With r2SCAN+rVV10, we obtain for a surface Ni atom (bonded to 4 Si, and to In of the adsorbate; 0.1 Å below the adsorbate-free surface's top heavy atom; one of 2 alike) beside reacted InMe3 (split into CH3In (on Ni and Si) and 2 × CH3 (on Si)) on clean (010) face of orthorhombic NiSi (Pnma, shortest axis b) (coverage 0.89 per nm²) (remark: the thin slab distorts; the surface is metastable, as it has a lower form; other products may be lower) a Ni-Si bond length (min) of 2.19 Å, a longest Ni–Si bond length of 2.37 Å and a surface–adsorbate Ni–In bond length of 2.77 Å.